DFT results

RbSn₂Ge₃ (rubidium tin germanide) (space group C2/m) by r²SCAN → magnetic moment 0.00 Bohr magnetons per atom
Sr3CaO4 (space group Pm-3m), interstitial H by the study of a defect in DD-RSH-CAM (on r2SCAN's structures) → DD-RSH-CAM acceptor ionisation energy of the defect, measured from the valence band edge 4.58 eV, deepest defect level from the nearest band edge (DD-RSH-CAM) 1.94 eV, interstitial H donor level below the CBM (DD-RSH-CAM) 1.94 eV
Nb₂GeB₂ (space group Pmmn) by the RPA on the rivals' mixture (on r2SCAN's orbitals) → E_RPA(compound) − E_RPA(competing phases) 72 meV/atom
intermetallic NbRh (space group P4/mmm) by r²SCAN → transport spin polarization (negative if minority spins dominate) 0.00 %, smallest principal plasma frequency 7.62 eV, intraband plasma frequency maximised over crystal directions 7.81 eV, ρλ 5.8 10⁻¹⁶ Ω m², ρλ along the best axis 5.7 10⁻¹⁶ Ω m², ρ0λ along the worst transport axis 5.9 10⁻¹⁶ Ω m²
ScPtGe (scandium platinum germanide) (space group Pnma) by r²SCAN → volume 17.4 Å3/atom
intermetallic Pd₂CuAg (space group R3̄m) by r2SCAN+rVV10 → magnetic moment 0.00 Bohr magnetons per atom
NbMoO₄ (niobium molybdenum oxide) (space group Pbcn) by r²SCAN → ΔHf -2.47 eV atom⁻¹
NiTe₃ (nickel telluride) (space group P2/m) by r2SCAN+rVV10 → volume 24.6 Å3/atom
zinc sulphate (ZnSO₄) (space group Cmcm) by HSE → computed bandgap 5.85 eV
Ti₅V₂B₆C₃ (space group Cmmm) by r²SCAN → shear modulus G 214 GPa, elastic modulus (E) 505 GPa
Ag₂GeS₃(100) slab (space group Cmc2₁) by r²SCAN → E_vac − E_VBM 5.90 eV
In₃₂GaBi₃₁O (indium gallium bismuth oxide) (space group Pm) by r2SCAN+rVV10 → volume 30.2 Å3/atom
BaCuTeF (space group P2₁/m) by r²SCAN → magnetic moment 0.00 Bohr magnetons per atom
WMoSe₂S₂ (space group P6̄m2), Hᵢ by the study of a defect (r2SCAN+rVV10, against HSE06's band edges) → defect formation energy (DFE) with EF at the center of the band gap, under defect-favoring growth conditions 1.15 eV
thulium tantalate (TmTaO₄) (space group P2/c), (010) slab by the study of adsorption in HSE06+D4 (starting from r2SCAN's structures) → OH adsorption energy (HSE06+D4) 2.12 eV
Y₄Pt₂N (yttrium platinum nitride) (space group Pbam) by r²SCAN → density ρ 7.96 g cm⁻³, ΔE vs. competing phases 190 meV/atom, cohesive energy per atom 5.85 eV atom⁻¹, DOS(EF) 0.69 per eV per atom